DFT results

[PBE+D3(BJ)] lead diiodide, 2D sheet: VBM depth below vacuum = 6.33 eV
[HSE06] NaAlS2 (P3m1): computed bandgap = 1.64 eV
[RPBE] hcp scandium: electronic DOS in a window of about ±0.4 eV centered on the Fermi energy = 1.757 states/eV per atom
[PBEsol] ordered PdSi0.5Ge0.5 (Pmc21), (1,1) superlattice: calculated density = 8.553 g cm⁻³, ⟨dNN⟩ = 2.453 Å, cell length a = 3.519 Å, cell parameter along the b axis = 6.154 Å, c-axis length = 5.623 Å, average distance d_avg from Ge to the 8 nearest atoms = 2.620 Å
[SevenNet-0 (machine-learned potential)] CsCl-type LiAg (Pm-3m): arithmetic mean of the Voigt and Reuss shear moduli = 5.33 GPa, aggregate Young's modulus Y (VRH) = 15.32 GPa, second-order elastic constant C11 = 41.94 GPa, second-order elastic constant C12 = 39.52 GPa, second-order elastic constant C44 = 12.56 GPa, Poisson's ratio (Hill) = 0.437
[rev-vdW-DF2] TaMoS4 (P-6m2): E_form = -1.11 eV atom⁻¹
[MACE-MPA-0 (machine-learned potential)] ScInB2O6 (R-3), (1,1) superlattice: ΘD (elastic) = 615.5 K
[PBE+D3(BJ)] ordered NbSTe0.5Se0.5 (R3m), (2,2) superlattice: volume per atom = 20.8 Å³/atom
[PBE+D3(BJ)] Bi2SSe2, 2D sheet, 2L, parallel, top-layer Se over bottom-layer Bi: VBM depth below vacuum = 5.65 eV
[PBE+D3(BJ)] InSbSe2Te, sheet (remark: doubtful): VBM depth below vacuum = 5.63 eV
[PBEsol] ordered BaSn0.5Ge0.5O3 (P4/mmm), (1,1) superlattice: calculated density = 7.101 g cm⁻³, ⟨dNN⟩ = 2.133 Å, cell length a = 4.051 Å, c-axis length = 8.010 Å, average distance d_avg from Sn to the 6 nearest atoms = 2.059 Å, average distance d_avg from Ge to the 6 nearest atoms = 1.976 Å
[PBE] GaInNAs (P3m1): E_form = 0.22 eV atom⁻¹
[PET-MAD-S 1.6 (machine-learned potential)] ZrMoN2 (P-6m2): volume per atom = 10.8 Å³/atom
[RPBE] PdRuFe4 (Cmmm), 1 + 1 superlattice: net spin moment = 1.94 Bohr magnetons per atom
[PBE] ordered Cd0.75Zn0.25S0.5Te0.25Se0.25 (Pm), (3,3) superlattice: E_form = -0.55 eV atom⁻¹
[PBE+D3(BJ)] WSSe, 2D sheet, 180°-twisted bilayer, Se-on-W stacking (remark: doubtful): EA = 4.67 eV